When Ta(NH2)(HF) adsorbed on N-terminated ε-TaN(10-11) is calculated with rev-vdW-DF2 (remark: some starts fell apart, so it may be short-lived), the net Bader charge on the adsorbate is 0.66 e, the work function change on adsorption (one adsorbate per 1.12 nm²) is -0.32 eV and the highest harmonic wavenumber of the adsorbate is 3439 cm-1.
When CH₃CC on the Si-terminated (101̄2) surface of NbSi₂ is calculated with rev-vdW-DF2, the net Bader charge on the adsorbate is -2.24 e, the work function change on adsorption (one adsorbate per 1.53 nm²) is -0.21 eV and the highest harmonic wavenumber of the adsorbate is 2994 cm-1.
We ran rev-vdW-DF2 on Ru(cymene)(chd) adsorbed on Ru(0001) precovered with 0.6 cymene per nm² (1.59 nm² cell, chd: 1,3-cyclohexadiene, cymene: p-cymene) and found that its net Bader charge on the adsorbate is -0.23 e, its work function change on adsorption is -0.67 eV and its highest harmonic wavenumber of the adsorbate is 3091 cm-1.
We ran rev-vdW-DF2 on NH₂ on Br-precovered Mo(110) (6.2 Br/nm²) (cell cross-section 1.12 nm^2) and found that its net Bader charge on the adsorbate is -0.48 e, its work function change on adsorption is -0.12 eV and its highest harmonic wavenumber of the adsorbate is 3398 cm-1.
We ran r2SCAN+rVV10 on Hf(NEtMe)4 adsorbed on fluorinated α-Al2O3(0001), with 15.3 bridging F per nm² (molecular adsorption, coverage 0.73 nm⁻²) and found that its net Bader charge on the adsorbate is 0.05 e and its vacuum level shift on adsorption is 0.07 eV.
We ran r2SCAN+rVV10 on atomic Cl/Au(111), clean surface (θ = 0.86 nm⁻²) (remark: the real surface's reconstruction is left out) and found that its net Bader charge on the adsorbate is -0.43 e, its work function change on adsorption is 0.15 eV and its magnitude of the adsorbate's Hirshfeld spin moment is 0.00 μB.
We ran r2SCAN+rVV10 on HCl adsorbed on Si0.5Ge0.5(100), with OH on each dimer's Si and H on its Ge, on alternate sides of the row (coverage 0.82 per nm², intact) (remark: one random arrangement of the alloy) and found that its net Bader charge on the adsorbate is -0.03 e and its vacuum level shift on adsorption is 0.32 eV.
We ran r2SCAN+rVV10 on N₂O adsorbate on bixbyite In₂O₃(111) bearing 10.1 F per nm² from fluorination (molecular adsorption, coverage 0.56 nm⁻²) (remark: one of several forms of this termination) and found that its net Bader charge on the adsorbate is 0.03 e and its vacuum level shift on adsorption is -0.19 eV.
We ran r2SCAN+rVV10 on CH₄-adsorbed hydroxylated bixbyite Y₂O₃ (111) surface, 3.1 bridging OH groups/nm² (molecular adsorption, coverage 0.52 nm⁻²) and found that its net Bader charge on the adsorbate is -0.03 e and its vacuum level shift on adsorption is -0.04 eV.
We ran rev-vdW-DF2 on TaI adsorbed on Al-terminated Al3Ta(110) and found that its net Bader charge on the adsorbate is -0.57 e, its work function change on adsorption (one adsorbate per 1.4 nm²) is 0.33 eV and its highest harmonic wavenumber of the adsorbate is 179 cm-1.
We ran rev-vdW-DF2 on Al(acac)I adsorbed on Al/Rh-terminated RhAl(110) (acac: acetylacetonate) (remark: a pose with a barely broken bond is lower; some starts fell apart, so it may be short-lived) and found that its net Bader charge on the adsorbate is 0.68 e, its work function change on adsorption (one adsorbate per 1.01 nm²) is -1.06 eV and its highest harmonic wavenumber of the adsorbate is 3119 cm-1.
When SiH4 adsorbed on Ni/Si-terminated NiSi(111) precovered with 1.9 (Cp) per nm² (1.54 nm² cell) is calculated with rev-vdW-DF2, the net Bader charge on the adsorbate is -0.03 e, the work function change on adsorption is 0.17 eV and the highest harmonic wavenumber of the adsorbate is 2176 cm-1.
We ran r2SCAN+rVV10 on O₂ on freestanding 1L-MoS₂ (molecular adsorption, coverage 0.72 nm⁻²) and found that its net Bader charge on the adsorbate is -0.01 e, its vacuum level shift on adsorption is -0.02 eV and its magnitude of the adsorbate's Hirshfeld spin moment is 1.99 μB.
When acac adsorbed on Al-terminated RuAl(100) (acac: acetylacetonate) is calculated with rev-vdW-DF2, the net Bader charge on the adsorbate is -2.33 e, the work function change on adsorption (one adsorbate per 1.07 nm²) is 0.57 eV and the highest harmonic wavenumber of the adsorbate is 3034 cm-1.
When Ir(CH₂CHCH₂)₂/IrAl(110) with mixed Al/Ir termination is calculated with rev-vdW-DF2 (remark: a bond is so stretched that an adsorbate may be little more than its pieces; some starts fell apart, so it may be short-lived), the net Bader charge on the adsorbate is -0.94 e, the work function change on adsorption (one adsorbate per 1.02 nm²) is -1.08 eV and the highest harmonic wavenumber of the adsorbate is 3108 cm-1.
We ran rev-vdW-DF2 on SiH₂SiH₂ on a tetragonal MoSi₂(110) surface terminated by both Mo and Si atoms and found that its net Bader charge on the adsorbate is -0.34 e, its work function change on adsorption (one adsorbate per 1.25 nm²) is -0.05 eV and its highest harmonic wavenumber of the adsorbate is 2092 cm-1.
When SF₆ adsorbed on F-terminated Si(100)-(2×1) with one F per dimer atom (molecular adsorption, coverage 0.85 nm⁻²) is calculated with r2SCAN+rVV10 (remark: at best metastable, as a reacted form is lower in r2SCAN+rVV10), the net Bader charge on the adsorbate is -0.01 e and the vacuum level shift on adsorption is -0.09 eV.
When atomic Co adsorbed on Co/Si-terminated CoSi(100) precovered with 15.4 Si per nm² (cell cross-section 1.17 nm^2) is calculated with rev-vdW-DF2 (remark: the surface itself rearranges; the layer rearranges into a higher form than its reference, and a lower one may exist), the net Bader charge on the adsorbate is -0.62 e, the work function change on adsorption is 0.00 eV and the highest harmonic wavenumber of the adsorbate is 261 cm-1.
We ran r2SCAN+rVV10 on atomic O/Rh(111), clean surface (θ = 1.01 nm⁻²) and found that its net Bader charge on the adsorbate is -0.79 e, its work function change on adsorption is 0.13 eV and its magnitude of the adsorbate's Hirshfeld spin moment is 0.00 μB.
When H₂S on clean Ir(111) (molecular adsorption, coverage 0.98 nm⁻²) is calculated with r2SCAN+rVV10 (remark: at best metastable, as a reacted form is lower in r2SCAN+rVV10), the net Bader charge on the adsorbate is 0.22 e and the work function change on adsorption is -0.80 eV.
We ran r2SCAN+rVV10 on SiMeCl3 adsorbed on α-quartz SiO2(0001) with 9.7 geminal silanols per nm² (molecular adsorption, coverage 0.70 nm⁻²) and found that its net Bader charge on the adsorbate is 0.01 e and its vacuum level shift on adsorption is 0.01 eV.
We ran r2SCAN+rVV10 on BEt3 adsorbed on bare Cu(111) (molecular adsorption, coverage 1.14 nm⁻²) and found that its net Bader charge on the adsorbate is -0.09 e and its work function change on adsorption is -0.67 eV.
When SiHI2 adsorbed on Co/Si-terminated CoSi2(110) is calculated with rev-vdW-DF2 (remark: some starts fell apart, so it may be short-lived), the net Bader charge on the adsorbate is -0.04 e, the work function change on adsorption (one adsorbate per 1.21 nm²) is -0.10 eV and the highest harmonic wavenumber of the adsorbate is 2080 cm-1.
We ran r2SCAN+rVV10 on acetic acid adsorbed on fluorinated β-Ga2O3(010), with 2.9 terminal F and 8.7 bridging F per nm² (molecular adsorption, coverage 0.73 nm⁻²) (remark: the surface is metastable, as it has a lower form) and found that its net Bader charge on the adsorbate is 0.10 e and its vacuum level shift on adsorption is -0.83 eV.